Computed values

Calculations on Pt_Al-V_Al pair in Pt$_2$Al$_3$ in P$\bar{3}$m1, no. 164 with RPBE (remark: not checked against measurements; its lowest form is 2 × Al vacancy plus Pt interstitial) yield an E$_b$ for 2 × Al vacancy and Pt interstitial (positive means attraction) of 0.63 eV.
Calculations on an O atom (bonded to 2 Ga and 1 Zn at 1.77 to 1.94 Å) in low-density a-InGaZnO$_4$ (ρ = 5.24 g/cm³) (quenched, defect-free, sample ID 1) with DFT-r2SCAN (remark: such values missed their lab check; a learned potential made the glass) yield a nuclear quadrupole coupling constant C_Q of ¹⁷O of 4.80 MHz and a η (EFG) of 0.57.
With DFT-r2SCAN, we obtain for interstitial Rh in monoclinic HfO2 in P21/c (net spin 0 μB at charge +1 and 1 μB at charge 0) (remark: one charge is never the lowest (negative U); such energies were too low in their lab check) a vertical photoionisation energy for electron release from charge state 0 of 2.56 eV.
With rev-vdW-DF2//r²SCAN+rVV10, we obtain for the etch step (*Si)GeCl3 + Cl(g) → *Si• + GeCl4(g) (Cl• breaking the last Ge-Si back bond, from the Ge side) on Si(111):H with one H per top Si (1.15 nm² supercell) (remark: r2SCAN+rVV10 missed its lab check on barriers; its electronic state is in doubt; semilocal DFT tends to lower or remove radicals' barriers; the saddle covers only a later part of the step) a transition-state energy relative to the initial state of the path of 0.17 eV and an overall barrier height with desorption, max(E$_j$ − E$_i$) for state j after state i of 0.35 eV.
With DFT-r2SCAN, we obtain for self-diffusion along the symmetric tilt grain boundary of hcp Ru (boundary plane (20$\bar{2}$1), tilt axis [1$\bar{2}$10]) (remark: this method missed its lab check) an E$_a$ along [1$\bar{2}$10], with any defect formation energy included of 2.97 eV and an E$_a$ along [10$\bar{1}$$\bar{4}$], with any defect formation energy included of 4.24 eV.
With HSE06 on r²SCAN+rVV10 geometries, we obtain for (Y, Ge)-codoped Hf$_{0.5}$Zr$_{0.5}$O$_2$ in the antipolar Pbca structure (12.5% and 6.25% cation substitution, respectively, with compensating vacancies at 3.12% of O sites) (no applied stress, one SQS realization with cell contents Hf$_{13}$Zr$_{13}$Y$_4$Ge$_2$O$_{62}$) (remark: not checked against measurements) an energy relative to the polar orthorhombic Pca2_1 phase of 11.9 meV per formula unit.
Calculations on the recoil ejection of O from the surface of bare α-quartz SiO2(0001), closed by siloxane bridges (kick 25° from the outward normal at a random open azimuth to the O atom, which has 2 O-Si bonds to the surface and is outermost, 1.44 nm² cell at 0 K) with PBEsol on r²SCAN geometries (remark: not checked against measurements) yield a neutral O removal energy at frozen geometry of 9.23 eV.
Calculations on a shorted FeCAP made of (111)-oriented Pca21 Hf$_{0.5}$Zr$_{0.5}$O$_2$ and Ru(0001) electrodes (hcp ruthenium strained onto a cation-ordered film of 10 cation planes, sharp-interface monodomain model, polarization relative to the cubic CaF₂-type structure) with PBEsol on r²SCAN+rVV10 geometries (remark: the same calculation in HSE06 missed its lab check) yield an electron barrier height for polarization directed away from the interface of 1.54 eV, a conduction-band offset from the electrode Fermi level (P toward the interface) of 1.75 eV, a Schottky barrier for holes Φ$_{Bp}$ (P away from the contact) of 2.48 eV and a φ$_{Bp}$ at the interface where P points from the film into the electrode of 2.27 eV.
Calculations on P on C's site next to a vacancy of C in 4H-SiC in P63mc (4H polytype, charge +2, spin 1/2, on the quasi-cubic site of C and the quasi-cubic site of C, about C1 symmetry, nucleus: Si with 3 C at 1.84 to 1.88 Å, 3.23 Å from the atom with the most spin) with PBEsol on HSE06 geometries yield a spin density integrated over the atom's Voronoi cell of 0.156 electrons.
Calculations on the reaction CH3CHOH* → CH2CHOH* + H* on W(110) with harmonic transition-state theory on RPBE//rev-vdW-DF2 yield a log10 k$_{fwd}$ (s⁻¹) at 200 °C of 8.8, a log10 k$_{fwd}$ (s⁻¹) at 300 °C of 9.5, a log10 k$_{fwd}$ (s⁻¹) at 400 °C of 10.0 and a common logarithm of the rate constant of the back reaction in s⁻¹ per site, at 300 °C and unit coverages of 4.6.
Calculations on an O atom (bonded to C and Si) of intact adsorbed Si(OEt)4 on adsorbate-free Mo (110) facet (adsorbate coverage of 0.89 per nm²) with r²SCAN+rVV10 (remark: partly dissociated, with a bond stretched by over 18%) yield an O-C bond distance of 1.43 Å, an O-Si bond distance of 1.66 Å and a z coordinate relative to the highest non-hydrogen atom of the slab without adsorbate of 3.8 Å.
Calculations on [Ti(C$_2$H$_3$O$_3$)(OH)$_3$(H$_2$O)] in aqueous solution (distorted octahedral, singlet, ligand bound by 1 alcohol OH and 1 carboxyl O, protonated at coordinated alcohol O; ligand, in any protonation state: glycolate) with ωB97M-V/SMD//B3LYP-D4 with no outer waters yield a HOMO energy of -10.520 eV, an energy of the lowest unoccupied molecular orbital (which may be diffuse) of 0.492 eV, a ΔG$_{solv}$ (implicit solvent) of -186.3 kJ/mol and a total dipole moment of 14.25 D.
Calculations on the gas-phase dissociative electron attachment e⁻ + HfCl2Br → HfClBr + Cl⁻ with PBE0-D3(BJ)//ωB97X-D3(BJ) (remark: not checked against measurements) yield a 0 K thermochemical limit for the reaction of 1.71 eV.
With DFT-HSE06, we obtain for substitutional magnesium on the zirconium site ($\mathrm{Mg_{Zr}}$) in monoclinic ZrO$_2$ in P2$_1$/c, no. 14 (charge -1, spin 1/2, about C1 symmetry, nucleus: Zr with 7 O at 2.03 to 2.25 Å, 2.2 Å from the atom with the most spin) (remark: this charge is never the stable one) an e²qQ/h (⁹¹Zr) of 16.4 MHz, a quadrupole asymmetry parameter of 0.66, a spin density integrated over the atom's Voronoi cell of -0.012 electrons, a spin-up minus spin-down s occupation in the atom's PAW sphere of -0.002 electrons, a p-projected spin magnetization within the atom's PAW sphere of -0.001 electrons and an integrated d spin density inside the atomic PAW sphere of -0.010 electrons.
With HISS, we obtain for interstitial H in amorphous In-Ga-Zn oxide (In:Ga:Zn = 1:2:1) (mean over sites) (remark: a learned potential made the glass; not checked against measurements; some of its traps are shallow in r2SCAN, and may ionise in a larger cell) an energy of a hydroxyl with two nearby trapped electrons relative to the hydride in charge state -1 of -0.13 eV.
Calculations on the boron interstitial ($\mathrm{B_{i}}$) in RuSi in Pm$\bar{3}$m, no. 221 with RPBE + defect scattering theory (remark: not checked against measurements; may not be converged with the cell's size) yield a specific residual resistivity (dilute limit) of 7.56 μΩ cm per at.%.